Computed values

BLYP predicts that ZrMo3N4 in P2/m has a mean atomic volume of 11.1 Å³/atom.
PET-MAD-S 1.6 (machine-learned potential) gives tetragonal magnesium copper sulfide MgCu4S5 in I-4 a mean atomic volume of 18.2 Å³/atom.
PET-MAD-S 1.6+D3(BJ) (machine-learned potential) predicts that SnSiC2 in P3m1 has a mean atomic volume of 13.0 Å³/atom.
GGA-PBE predicts that a sheet of NbS2 has an enthalpy of formation of -1.02 eV/atom.
SevenNet-l3i5 (machine-learned potential) predicts that cubic lead aluminum bismuth oxide Pb2AlBiO6 in Fm-3m (at 8 GPa) has a mean atomic volume of 12.7 Å³/atom.
HSE06@PBE gives monoclinic ordered Ge0.5Si2.5N4 in Pm a calculated Eg^dir of 5.603 eV.
PET-OMAD-S (machine-learned potential) gives rhombohedral cobalt nickel silicide CoNiSi4 in R-3m (under biaxial strain of -0.8% in the (11-20) plane) a mean atomic volume of 12.6 Å³/atom.
GGA-PBEsol predicts that monoclinic scandium yttrium gallium nitride Sc2YGa3N6 in Pm has a density ρ of 5.991 g cm⁻³, a mean nearest-neighbour (NN) spacing of 2.119 Å, a lattice parameter along the a axis of 5.515 Å, a length of lattice vector b of 3.137 Å, a c lattice constant of 7.563 Å and a lattice parameter β (conventional cell) of 91.14 degrees.
GGA-PBEsol gives Hf2Zr3O10 in I4/mmm (+1.2% biaxial strain in the (001) plane) a calculated Eg^dir of 3.260 eV.
PBE+D3 gives orthorhombic C3GeSn4 in Amm2 (remark: doubtful: it includes the strain energy of another functional's geometry) an enthalpy of formation of 0.81 eV/atom.
GGA-PBEsol gives Ga3AlAs3Sb in Cm a mean atomic volume of 24.2 Å³/atom.
GGA-PBEsol gives monoclinic O8Si3Zr in C2 (under +3% shear between [010] and [100]) an E(ε) − E(0) of 1.135 meV per atom and a τ of 0.709 GPa.
PET-OMat-S (machine-learned potential) predicts that tetragonal strontium titanium niobium oxide Sr2TiNbO6 in P4/mmm (under biaxial strain of +1.6% in the (110) plane) has an E(ε) − E(0) of 6.957 meV per atom and a mean in-plane stress (negative in compression) of 5.236 GPa.
MACE-MPA-0 (machine-learned potential) gives ferroelectric LiTaO3 in R3c (started as R3c) an enthalpy of formation of -2.88 eV/atom. In the lab, it shows a formation enthalpy of -1419.2 kJ/mol, or -2.9418 eV/atom (hexagonal, 298 K).
GGA-PBE predicts that Mg2ZnO3 in Immm (+1% biaxial strain in the (010) plane) has a lattice parameter along the a axis of 3.059 Å, a length of lattice vector b of 4.239 Å, a c lattice constant of 9.164 Å, a density ρ of 4.527 g cm⁻³, a mean nearest-neighbour (NN) spacing of 2.120 Å and a minimum distance from O to its nearest neighbors of 2.120 Å.
AM05 gives cubic Na-Cu compound NaCu2 in Fd-3m a density of states within about 0.2 eV of the Fermi energy of 0.277 states/eV per atom, a GH of 36.74 GPa, an E_VRH of 93.14 GPa, a C11 of 109.9 GPa, a C12 of 45.19 GPa and a C44 of 40.01 GPa.